First-principles data

[HSE06] Cu4Si4As4SeS3 [Pm]: computed band gap with spin-orbit coupling = 1.22 eV, density = 4.43 g/cm³, energy above competing phases = 2 meV/atom